Calculated properties

- α-cristobalite SiO2(101) with 4.9 single silanols per nm², band of the rock of CH3 bonded to N (mixed with the antisymmetric N-C stretch of CH3 bonded to N; torsion of OH bonded to Si; the 2nd highest in wavenumber of 3 such; 8 modes per cell) at the reacting site after the step Zr-O-H* + Hf(NMe2)4 → Zr-O-Hf(NMe2)3* + HNMe2 (earlier: ZrCl4 binds at O-H and loses Cl as HCl, then H2O replaces the grafted group's Cl with OH, releasing HCl (three times)), 1.6 nm² cell: rev-vdW-DF2 (remark: not checked against measurements; the product may have lower forms) infrared intensity (per cell, field normal to the surface) 12 km/mol